r²SCAN predicts that the Cd_Mg defect in MgLaPt (P4/nmm, No. 129) (1 in 8) has a substitutional energy of 0.03 eV.
r2SCAN+SOC gives the (110) surface of Pt5Cu (P4/mmm) (7.8 Å film) a WF of 5.51 eV.
MACE-MPA-0 (machine-learned potential) gives the Re_Mo defect in MoNi₃ (P6₃/mmc, No. 194) (1 in 6) a substitutional energy of 0.41 eV.
GGA-PBEsol gives In₂HfSiO₇(010) (Cm, No. 8) (13.2 Å film) a surface energy per unit area of 1.02 J m-2.
MACE-MPA-0 (machine-learned potential) predicts that Au substituting for Zn (12-fold site) in Zr3Zn3N (Fd-3m) (1 in 12) has a substitutional energy of -0.52 eV.
GGA-PBEsol predicts that Cr2TaNbC4 (R-3m) has a ΔE_f of -0.24 eV atom⁻¹.
HSE gives Co₅CuAl₆ (Cmmm, No. 65) (remark: doubtful: it includes the strain energy of another functional's geometry) a ΔE_f of -0.47 eV atom⁻¹.
GGA-PBEsol predicts that a neutral Mn-on-Co antisite (site 1 of 3) in MnCo5Ga6 (Immm) (24-atom cell) has a mean outward relaxation of the nearest neighbours around the defect of 0.032 Å and a displacement d_max of the most displaced host atom of 0.082 Å.
MACE-MPA-0+D3(BJ) (machine-learned potential) gives the V_Se× defect (site 6 of 6) in Hf₃ZrS₂Se₆ (P3m1, No. 156) (36-atom cell, from the pure elements) a ΔE_f of 2.59 eV.
HSE06+D3(BJ) predicts that a neutral S interstitial in HfSnS4 (C2/m) (36-atom cell, from the pure elements) (remark: doubtful: it includes the strain energy of another functional's geometry) has a ΔE_f of 0.42 eV.
r2SCAN+SOC predicts that Cs₂SnBr₄I₂ (I4/mmm, No. 139) (remark: doubtful: it includes the strain energy of another functional's geometry) has a ΔE_f of -1.45 eV atom⁻¹.
r²SCAN gives the (0001) surface of hcp Co (P63/mmc) (17.9 Å film) a net magnetic moment μ of 1.79 Bohr magnetons per atom.
GGA-PBEsol predicts that Cd₃HgS₄ (Pm, No. 6) has a mean interatomic distance between cadmium and its 4 nearest neighbouring atoms of 2.527 Å and a mean interatomic distance between mercury and its 4 nearest neighbouring atoms of 2.547 Å.
PET-OMAD-S (machine-learned potential) predicts that Cs₂Al₂P₂S(010) (C2/m, No. 12) (9.9 Å film) has a surface energy per unit area of 0.48 J m-2.
HSE predicts that the V_Mo× defect (site 1 of 3) in TiMo₃Se₅Te₃ (P1, No. 1) (24-atom cell, from the pure elements) (remark: doubtful: it includes the strain energy of another functional's geometry) has a ΔE_f of 4.89 eV.
r²SCAN gives the V_P× defect (site 1 of 3) in In₃P₂As (Pmm2, No. 25) (24-atom cell) a mean outward relaxation of the nearest neighbours around the defect of -0.231 Å and a displacement d_max of the most displaced host atom of 0.257 Å.
MACE-MPA-0 (machine-learned potential) gives a neutral Cd vacancy (site 2 of 5) in PbCd5S2Se4 (Cm) (36-atom cell, from the pure elements) a ΔE_f of 2.02 eV.
HSE predicts that Sr₈MgIn₂ (Immm, No. 71) has a density of states N(E) averaged over approximately E_F ± 0.4 eV of 0.660 states/eV per atom.
HSE gives W substituting for Ti (site 2 of 3) in Ti10Ga6N (P-31m) (1 in 20) a density of states N(E) averaged over approximately E_F ± 0.4 eV of 0.609 states/eV per atom.
GGA-PBEsol predicts that Sc₅Al₃(100) (I4/mmm, No. 139) (4.3 Å film) has a density of states N(E) averaged over approximately E_F ± 0.2 eV of 1.651 states/eV per atom.
GGA-PBEsol gives TiAu₂Zn₂(010) (Cmcm, No. 63) (8.6 Å film) a surface energy per unit area of 1.28 J m-2.
HSE predicts that the (100) surface of Mg3Hf2TiN6 (C2/m) (13.2 Å film) has an ionization potential of 4.45 eV.
MS-B86bl predicts that Mg₂AuSn(110) (P4/mmm, No. 123) (11.5 Å film) (remark: doubtful: it includes the strain energy of another functional's geometry) has a surface energy per unit area of 0.75 J m-2.
mBEEF gives Zr₃TaWC₅ (R3m, No. 160) a density of states N(E) averaged over approximately E_F ± 0.4 eV of 0.258 states/eV per atom.
BEEF-vdW predicts that RuRhCo (I4mm) has a density of states N(E) averaged over approximately E_F ± 0.2 eV of 1.254 states/eV per atom, an avg. Fermi velocity v_F of 3.821 10⁵ m/s, a spin polarisation near the Fermi level of -9.26 % and a maximum local spin moment of 1.012 μ_B.
HSE gives RbKCu2H4 (F-43m) an average volume per atom of 14.7 Å³ per atom.
HSE predicts that a neutral Zn-on-La antisite (site 1 of 2) in La3ZnO6 (Cmc21) (40-atom cell) has a density of states N(E) averaged over approximately E_F ± 0.4 eV of 0.716 states/eV per atom.
HSE12s predicts that the Cd_Pd defect in CaPd₂Au₄ (I4/mmm, No. 139) (1 in 8) has a density of states N(E) averaged over approximately E_F ± 0.4 eV of 0.233 states/eV per atom.
GGA-PBEsol predicts that Y₂RuNi (Fm3̄m, No. 225) has a density of states N(E) averaged over approximately E_F ± 0.4 eV of 0.545 states/eV per atom.
GGA-PBEsol predicts that Ti₃Ru(010) (Immm, No. 71) (8.9 Å film) has a density of states N(E) averaged over approximately E_F ± 0.2 eV of 1.197 states/eV per atom.
r²SCAN gives Ba₂Cu₄Zn₅(100) (C2/m, No. 12) (15.3 Å film) a WF of 2.42 eV.
r²SCAN gives the Hf_W defect in WRu₂ (C2/c, No. 15) (1 in 16) a density of states N(E) averaged over approximately E_F ± 0.4 eV of 0.754 states/eV per atom.